Computed values

r2SCAN predicts that Sm3BiN (Pm-3m) has a heat of formation of -1.07 eV per atom.
r2SCAN gives Na2GeOS2 (Cmc21) a heat of formation of -1.33 eV per atom.
PBE predicts that VOF (Pca21) has a heat of formation of -2.54 eV per atom.
r2SCAN gives Gd4Th3O12 (P-1, no. 2) a heat of formation of -3.89 eV per atom.
r²SCAN+rVV10 gives Si2(CN2)N2 (Aea2, no. 41) a heat of formation of -0.80 eV per atom.
r²SCAN+rVV10 gives ordered CaGeI0.5Cl2.5 (P-3m1, no. 164) a heat of formation of -1.83 eV per atom.
r2SCAN predicts that CuNI (C2/m, no. 12) has a heat of formation of -0.12 eV per atom.
HSE06 gives ordered Mg0.5Zn0.5S (I-42d, no. 122) a heat of formation of -1.26 eV per atom.
r²SCAN+rVV10 gives ReF7 (P-1) a heat of formation of -2.27 eV per atom.
PBE gives yttrium orthoferrite (P6_3/mmc, no. 194) a heat of formation of -2.42 eV per atom.
r²SCAN+U gives RbAgFe2O4 (P6_322, no. 182) a heat of formation of -1.28 eV per atom.
BEEF-vdW gives Mn2MoAl (Fm-3m) a heat of formation of -0.18 eV per atom.
r2SCAN predicts that LiScTiO4 (Pmc2_1, no. 26) has a heat of formation of -3.29 eV per atom.
r2SCAN gives RbPt2Te2 (I4/mmm, no. 139) (treated as non-magnetic) a heat of formation of -0.40 eV per atom.
r²SCAN+U gives Ac2CoTiO6 (C2/m, no. 12) a heat of formation of -3.25 eV per atom.
r2SCAN predicts that Gd4Ag15In5 (P3m1, no. 156) has a heat of formation of -0.21 eV per atom.
r2SCAN predicts that FePt(CN)2 (R-3m) has a heat of formation of 0.22 eV per atom.
Experimentally, V2O5 (Pmmn) has a formation enthalpy of -1558 kJ/mol (298 K). r²SCAN+rVV10 predicts that vanadium(V) oxide (C2/m, no. 12) has a heat of formation of -2.42 eV per atom.
r2SCAN gives Ti2Ta2GaC3 (P63/mmc) a heat of formation of -0.81 eV per atom.
When GeO2 (phase not stated) is measured, the formation enthalpy is -580 kJ/mol (298 K). r²SCAN+rVV10 predicts that GeO2 (P-3m1) has a heat of formation of -1.71 eV per atom.
r2SCAN predicts that EuMgAsF (P4/nmm) has a heat of formation of -2.23 eV per atom.
r²SCAN+U predicts that V2OCl2 (Fddd, no. 70) has a heat of formation of -1.61 eV per atom.
r2SCAN gives SrLaPtH5 (P-6m2) a heat of formation of -0.63 eV per atom.
r2SCAN gives TlAu(NO2)2 (P-1, no. 2) a heat of formation of -0.27 eV per atom.
r²SCAN+rVV10 predicts that CoPO3F (P6_3mc, no. 186) has a heat of formation of -2.15 eV per atom.
r2SCAN gives RbCd(CO3)F (P-6m2, no. 187) a heat of formation of -1.89 eV per atom.
r2SCAN predicts that U2TaN3 (P6_3/mmc, no. 194) has a heat of formation of -1.42 eV per atom.
PBE gives Y3Mn3Te8 (R-3m, no. 166) a heat of formation of -0.77 eV per atom.
PBE predicts that ScHfAl (P6_3/mmc, no. 194) has a heat of formation of -0.28 eV per atom.
PBE gives scandium zirconate (R3, no. 146) a heat of formation of -3.47 eV per atom.
Experimentally, AgGaTe2 (I-42d) has a formation enthalpy of -140.2 kJ/mol. r2SCAN predicts that silver gallium telluride (Pna2_1, no. 33) has a heat of formation of -0.34 eV per atom.
r²SCAN+rVV10 gives AgFeSe2 (Pc, no. 7) a heat of formation of -0.11 eV per atom.